[DFT-PBEsol] orthorhombic Au2Ag7In2Sn [Amm2]: volumetric mass density = 11.28 g/cc, mean NN distance = 2.874 Å, a = 9.328 Å, b = 3.046 Å, unit cell dimension c = 15.51 Å, average bond length from Sn to its 12 closest atoms = 3.003 Å
[HSE06@PBE] GeBiSbTe4, neutral Te vacancy (next to 3 Bi) in a sheet, 28-atom cell (remark: doubtful): E_vac − E_CBM = 4.23 eV
[DFT-PBE] rhombohedral MnZrO3 [R3c], bismuth-for-manganese substitution (Bi(Mn)), 1 in 8 (remark: doubtful: the moment doesn't fit the electron count, so bands are partly filled on this k-mesh): total magnetic moment per cell = 4.39 μ_B, maximum spin magnetic moment on a single atom = 3.962 μ_B
[EAM (force field)] TiW [P21/m], (001) surface, 5.1 Å film: surface energy = 1.61 J/m^2